Calculated properties

With transition-state theory on HSE06-D3(BJ)//r2SCAN+rVV10, we obtain for the reaction [C4H10O2Si]H* + Ru(EtCp)2 → [C4H10O2Si]Ru(EtCp)* + EtCpH (Ru(EtCp)2 = bis(ethylcyclopentadienyl)ruthenium) at a full inhibitor layer of butyltrihydroxysilane (bound by Si(nBu)(OH)3 + H* → SiC4H11O2* + H2O; 2.8 per nm²) on amorphous SiO2 surface with an OH density of 4.1 nm⁻² (1.45 nm² supercell, gas pressure 10 Pa) (remark: not checked against measurements; one patch of a glass that a learned potential made; the slab has a lower form; with estimated vibrations) a log10 of the first-order rate constant for desorption of the gaseous product in s⁻¹ at 250 °C of 8.2 and a log10 γ (γ = reaction probability per collision) at 250 °C of -20.6.
Calculations on the reaction O-H* + InMe3 → O-InMe2* + CH4 (InMe3 = trimethylindium) at a full inhibitor layer of butanethiol (bound by BuSH + OH* → C4H9S* + H2O; 3.3 per nm²), less one molecule per cell, on amorphous HfO2 with 6.7 OH per nm² (1.19 nm² cell, gas at 10 Pa) with transition-state theory on r2SCAN+rVV10 (remark: not checked against measurements; one patch of a glass that a learned potential made; with estimated vibrations) yield a log10 of the first-order rate constant for desorption of the gaseous product in s⁻¹ at 250 °C of 12.2 and a log10 γ (γ = reaction probability per collision) at 250 °C of -2.7.